* amorphous In-Zn oxide (In:Zn = 1:5), O atom (bonded to 4 Zn; 3.76 Å from the defect) at an O vacancy (charge +2; the missing O was bonded to 4 Zn; nearest metals Zn at 2.1 Å, Zn at 2.4 Å, Zn at 2.5 Å, Zn at 3.1 Å and Zn at 3.2 Å): r2SCAN (remark: not checked against measurements; a learned potential made the glass; includes a lasting rearrangement of the glass; without the cell's charged background, about 0.2 eV higher per unit of positive charge; with the core hole its sign may differ) initial-state O 1s binding-energy shift (relative to its element's mean in the defect-free film) 0.11 eV, initial-state O 1s binding-energy shift (relative to the same atom without the defect) 0.02 eV
* TaN [P-62m], Cd migration by the vacancy mechanism, on Ta's site, paired with a vacancy of Ta: r2SCAN (remark: this method missed its lab check; may not be converged with the cell's size) activation energy of diffusion at a fixed vacancy concentration 4.41 eV
* amorphous phase of GeSe2, reaction Se-Se + H2 → Se-H + H-Se of one molecule with one Se-Se bond, at one 2.31 Å bond picked for a low transition state and for a low product, with the attacked Se bonded to 1 Se and 1 Ge, and the leaving Se to 1 Se and 1 Ge at an angle of 100° to the bond: r2SCAN on r2SCAN+rVV10 geometries (remark: barely checked against measurements; a learned potential made the glass; other bonds change too; probably about 0.2 eV too low, to judge by coupled cluster on molecules; the highest of 2 saddles; a higher saddle may lie on the way) transition-state energy (relative to the free gas and the empty glass) 0.96 eV, activation barrier (from the molecule's lowest state beside the bond) 0.99 eV
* the reaction Al(C2H5)3F* → Al(C2H5)2F* + C2H5* on Al/Ru-terminated RuAl(110): harmonic transition-state theory on optB88-vdW//rev-vdW-DF2 (remark: the same calculation in rev-vdW-DF2 missed its lab check on barriers; a bond is so stretched that an adsorbate may be little more than its pieces) log10 of the forward rate constant in s⁻¹ (200 °C) 12.5, log10 of the forward rate constant in s⁻¹ (300 °C) 12.5, log10 of the forward rate constant in s⁻¹ (400 °C) 12.6
* zirconium-doped zinc blende Zn0.67Mg0.33O, 4.17% of cation sites, with vacancy compensation on 4.17% of cation sites, stress-free, one quasi-random Zn28Mg16Zr2O48 cell: r2SCAN+rVV10 mean Bader charge of Zn 1.26 e, mean Bader charge of Mg 1.73 e, mean Bader charge of Zr 2.59 e, mean Bader charge of O -1.42 e
* reactant-side complex (gas-phase protolysis, W(OH)Cl5 + H2O → W(OH)2Cl4 + HCl), singlet: PBE0-D3(BJ)//ωB97X-D3(BJ) (remark: not checked against measurements) enthalpy at 298 K relative to the separated reactants -56.0 kJ/mol
* monoclinic zirconium(IV) oxide, Ge–Hf complex (Ge_Zr–Hf_Zr), charge 0: r2SCAN Bader charge of O (mean over 2 atoms 3.0 Å from the defect's centre) -1.35 e, Bader charge of O (mean over 2 atoms 3.3 Å from the defect's centre) -1.34 e, Bader charge of Zr (one atom 3.3 Å from the defect's centre) 2.67 e, Bader charge of Zr (one atom 3.6 Å from the defect's centre) 2.67 e, Bader charge of O (one atom 3.7 Å from the defect's centre) -1.36 e, Bader charge of O (one atom 4.3 Å from the defect's centre) -1.30 e
* OH-terminated α-cristobalite SiO2(101), 4.9 single SiOH/nm², reaction Cr(CO)6 → Cr(CO)5* + CO (neutral ligand's displacement), 1.63 nm² cell: r2SCAN+rVV10 Cr-O distance at the transition state (a bond that the reaction forms) 2.95 Å, Cr-C distance at the transition state (a bond that the reaction breaks) 3.01 Å, lower bound on the transition state's imaginary frequency 97 cm-1
* a single N adatom on Hf(0001): PBEsol (remark: not checked against measurements) adsorption energy from the free atom (negative if bound) -8.630 eV
* nitrogen on the oxygen site with added hydrogen near the interface of a-HfO2 on a-InGa3Zn2O8, 2.3 Å into the amorphous InGa3Zn2O8 from interface 1: HSE06 (remark: one site in one model; a metastable level; the glass itself may hold the carrier; this method missed its lab check) transition level above valence band of amorphous InGa3Zn2O8 (+2/+1) 2.26 eV, transition level above valence band of amorphous InGa3Zn2O8 (+1/0) 0.97 eV
* gaseous Pt(MeCp)Me2(NH2)⁻, doublet, rearranged, anion of: amidodimethyl(methylcyclopentadienyl)platinum: ωB97X-D3(BJ) Hirshfeld charge on the Pt atom 0.36 e, Hirshfeld spin population on the Pt atom 0.54
* Ga2O3 (amorphous), O atom (bonded to 3 Ga at 1.86 to 1.95 Å), defect-free, quenched sample 8: LAK on r2SCAN geometries (remark: such values missed their lab check; a learned potential made the glass) quadrupole coupling C_Q of ¹⁷O 5.76 MHz
* N3Nb4 [I4/mmm], neutral N-site vacancy (V_N), the lowest of the inequivalent N sites, removed N referred to the pure element: PBEsol on rescaled r2SCAN geometries (remark: not checked against measurements) defect formation energy 2.58 eV
* molybdenum hemicarbide [Pbcn], Sc on the Mo site (Sc_Mo), rich limits set by the pure elements or spontaneous vacancies, ignoring other compounds: PBEsol on r2SCAN geometries (remark: not checked against measurements) solution energy (Mo-rich, Sc from bulk Sc) -0.85 eV, solution energy (C-rich, Sc from bulk Sc) -1.15 eV
* La,Ta co-doped antipolar orthorhombic Pbca Hf0.5Zr0.5O2 with 6.25% La and 6.25% Ta on the cation sites, clamped to the polar phase's (001) plane at +2% biaxial strain, in its own lowest orientation, one quasi-random Hf14Zr14La2Ta2O64 cell: r2SCAN (remark: not checked against measurements) shortest edge of the pseudocubic cell 4.981 Å, middle edge of the pseudocubic cell 5.191 Å, longest edge of the pseudocubic cell 5.397 Å
* TiSi2 [Cmcm], Rh migration by the vacancy mechanism, on Si's site, paired with a vacancy of Si, axes a < c < b: RPBE on r2SCAN geometries (remark: the same calculation in r2SCAN missed its lab check) activation energy of diffusion at a fixed vacancy concentration 1.30 eV
* elemental tantalum [Im-3m], freestanding 2.96 nm (111) film, 31 atomic layers: PBEsol on rescaled r2SCAN geometries (remark: functionals differ widely on its moments) largest atomic magnetic moment 0.00 μB
* aqueous Ge-O scission with HF as the etching species (Ge(OH)3-OGe(OH)3 cluster for GeO2), no further explicit waters, etchant at 1 mol/L, an alternative to the lowest path found, associative path: ωB97M-V/SMD//B3LYP-D4 (remark: this method missed its lab check) Gibbs energy barrier at 25 °C (largest rise from the reactants or any minimum reached first) 82.1 kJ/mol
* hydrolytic cleavage of the molybdenum–oxygen bond of the MoO3 model compound MoO2(OH)-OMoO2OH by H2O in an aqueous medium, 4 further explicit waters, in pure water, hydrolysis: LC-ωPBE-D3(BJ)/SMD//B3LYP-D4 (remark: this method missed its lab check; includes the metal's uptake of water; the metal may hold too few waters; forms with a further bridge, which can be much lower, were left out) Gibbs energy of the reactant complex relative to the separated reactants (25 °C) -4.7 kJ/mol, Gibbs energy of the transition state relative to the separated reactants (Mo-O breaks, 25 °C) 20.0 kJ/mol, Gibbs energy of the product complex relative to the separated reactants (25 °C) 12.0 kJ/mol
* ruthenium monosilicide [Pm-3m], Si vacancy hopping, self-diffusion, rich limits set by the pure elements or spontaneous vacancies, ignoring other compounds: r2SCAN (remark: this method missed its lab check; diffusion in real samples may be far faster) activation energy of diffusion with equilibrium vacancies (Ru-rich) 1.91 eV, activation energy of diffusion with equilibrium vacancies (Si-rich) 2.18 eV
* bulk solid BaF2 [Fm-3m], etch reaction BaF2(s) + NH3(g) → BaF2(NH3)(g): ωB97M-V//r2SCAN+rVV10 (remark: only r2SCAN+rVV10 has a lab check's verdict) overall reaction energy per atom removed 3.44 eV
* cleavage of N2H4* into NH2NH* and H* on the (0001) face of ruthenium predosed with 1.3 chd per square nanometre, 1.59 nm² cell, chd: 1,3-cyclohexadiene: harmonic transition-state theory on RPBE//rev-vdW-DF2 (remark: the search may have missed a lower arrangement of the layer; any barrier to entering the layer is left out) log10 of the reaction probability per collision from the gas (300 °C, if the layer doesn't block it) -6.1
* the gas-phase protolysis Sc(CH3O)2Cl + CH3OH → Sc(CH3O)3 + HCl: ωB97X-D3(BJ) Sc-Cl distance (reacting bond in the first reactant) 2.33 Å, Sc-Cl Mayer bond order (reacting bond in the first reactant) 0.94, Hirshfeld charge on the Sc in the first reactant 0.79 e, H-O distance (reacting bond in the second reactant) 0.96 Å, H-O Mayer bond order (reacting bond in the second reactant) 0.98
* Ge(100)-2×1 with each dimer capped by one OH and one H and all OH aligned along one side of the row, etch step (*Ge)2(*GeH)Ge(OH) + HF(g) + H2O(g) → (*Ge)(*GeH)GeF(OH) + *GeH + H2O(g) (HF breaking the Ge-Ge back bond, with H2O as the proton's relay), at the Ge that starts bonded to O at 1.80, Ge at 2.44, Ge at 2.45 and Ge at 2.52 Å, whose 2.44 Å bond breaks, 1.28 nm² cell: HSE06-D3(BJ)//r2SCAN+rVV10 with a ωB97M-V cluster correction (remark: not checked against measurements) co-adsorption energy of both molecules before reaction (negative if bound) -1.45 eV, reaction energy (from the separated reactants to the separated products) -0.04 eV, reaction energy (from the separated reactants to the adsorbed products, before desorption) -0.61 eV, desorption energy of the gaseous product 0.57 eV